Computed values

* a C dangling bond (backed by three Si) with B in place of the C near the interface of SiO2 on the polar faces of 4H-SiC, 1.0 Å into the 4H-SiC from interface 2, the C face, (000-1), of 4H-SiC against SiO2: HSE06 (remark: one site in one model) net spin moment (charge state -1) 1 μB, length of the B atom's shortest bond, to Si (charge state -1) 1.897 Å, intrinsic atomic orbital (IAO) charge of the B atom (charge state -1) -0.94 e, largest Hirshfeld spin of one atom, on B (charge state -1) 0.49 μB
* Zn-for-Si substitution near the interface of a-SiO2 capping a-InGaZnO4 (model 2), 0.9 Å from interface 2 in a-SiO2, coordinated by 4 O: HSE06 (remark: one site in one model) net spin moment (charge state -1) 1 μB, length of the Zn atom's shortest bond, to O (charge state -1) 1.864 Å, intrinsic atomic orbital (IAO) charge of the Zn atom (charge state -1) 1.53 e, largest Hirshfeld spin of one atom, on O (charge state -1) 0.87 μB
* O vacancy near the interface in ZrO2/SiO2/Si(001), 0.8 Å into amorphous SiO2 from interface 3 (second SiO2/ZrO2 interface), site bonded to 1 Si and 2 Zr: HSE06 (remark: one site in one model) net spin moment (charge state -1) 1 μB, shortest distance across the vacancy, Si-Zr (charge state -1) 2.78 Å, largest Hirshfeld spin of one atom, on Zr (charge state -1) 0.59 μB
* single oxygen vacancy with an added NH unit near the amorphous La2O3/amorphous SiO2 heterointerface, 1.8 Å into the a-La2O3 from interface 1: HSE06 (remark: one site in one model; the passivant doesn't stay bonded at the defect) net spin moment (charge state +4) 2 μB, largest Hirshfeld spin of one atom, on N (charge state +4) 1.12 μB